Calculated properties

crystal, space group, system, functional, remark, result
ZrHf2S4Se2, C2, "2D sheet, 3 layers", PET-MAD-S 1.6+D3(BJ) (machine-learned potential), -, cleaving energy 0.35 J m-2
Al3AgAu4Ca2, C222, "point defect Hg_Al (5-fold site), 1 in 9", OFR2, -, DOS near EF (about ±0.4 eV) 0.415 states/eV per atom
Ni3Pd3GeSi5, P4mm, -, r2SCAN, -, unit-cell parameter a 3.274 angstrom; c lattice constant 14.64 angstrom
(0001) SnGa2Au2 surface, P63/mmc, 12.8 Å film, rev-vdW-DF2, -, E_vac − EF 4.36 eV
Cu2IrMg, P4/mmm, "point defect V_Ir^0, 32-atom cell, from the pure elements", r2SCAN, -, E_form 1.15 eV
Mn2ZnO6, P-31m, -, PET-OMat-S (machine-learned potential), -, volume 10.3 Å^3/atom
NbCo3Ni3Al, Amm2, "neutral Ni-on-Al antisite, 32-atom cell", PBEsol, -, average outward breathing displacement of the defect's nearest neighbours -0.029 angstrom; max. displacement of host atoms 0.047 angstrom
(110) SnNiSc surface, F-43m, 6.5 Å film, LDA, -, E_vac − EF 3.74 eV
TiCu2, -, "(10-10) film, about 7 Å thick, with Co for the outermost Cu", MS1, doubtful, E_vac − EF 4.46 eV
(010) BiIn2Te surface, Cmcm, 8.9 Å film, PET-OMat-S (machine-learned potential), -, surface energy γ 0.26 J m-2
Zn4Pt3La2Mg, P-4m2, "point defect La_Zn^0 (site 2 of 3), 30-atom cell", PBEsol, -, DOS near EF (about ±0.4 eV) 0.543 states/eV per atom
AuPtCa2N, P4/mmm, "point defect V_Pt^0, 30-atom cell, from the pure elements", HSE06, doubtful: it includes the strain energy of another functional's geometry, E_form 2.07 eV
SrLaAgSe3, P21/m, "(001) surface, 9.7 Å film", HISS+SOC, -, calculated band gap Eg 2.38 eV
GaZn3Cu, Cmcm, -, HSE06, -, DOS near EF (about ±0.2 eV) 0.172 states/eV per atom
Mo6CaTe6, P-6, "point defect Te_i^0, 26-atom cell", r2SCAN, "doubtful: the moment doesn't fit the electron count, so bands are partly filled on this k-mesh", calculated E_gap (HOMO-LUMO) 0.000 eV
CsMo3Te3, -, "(10-10) film, about 9 Å thick, with K for the outermost Cs", LDA, doubtful, E_vac − EF 3.37 eV
In2GaAlN4, P-42m, "neutral Al-on-Ga antisite, 32-atom cell", HSE06, -, calculated width of the largest electronic gap close to EF 1.970 eV; calculated E_gap (HOMO-LUMO) 1.970 eV
Ag4Ta, I4/m, -, r2SCAN+SOC, -, volume 17.1 Å^3/atom
(11-20) TiNa2TeO6 surface, R-3, 10.8 Å film, PBEsol, -, conduction band minimum below the vacuum level 4.78 eV
B11 AgTi, P4/nmm, "point defect Bi_Ti, 1 in 16", LDA, doubtful: it includes the strain energy of another functional's geometry, substitution energy E_sub 0.77 eV
(110) Mo2VNb surface, Fm-3m, 6.6 Å film, HISS+SOC, -, DOS near EF (about ±0.2 eV) 0.791 states/eV per atom
Zn4PdY, F-43m, "point defect Ta_Y, 1 in 4", r2SCAN+SOC, -, substitution energy E_sub 2.02 eV
(100) YB2C surface, Pbam, 13.4 Å film, LDA, doubtful: it includes the strain energy of another functional's geometry, surface energy γ 2.72 J m-2
Rh5Sc2P2, P4/mmm, "point defect Sc_P^0, 36-atom cell, from the pure elements", HSE06, doubtful: it includes the strain energy of another functional's geometry, E_form 2.68 eV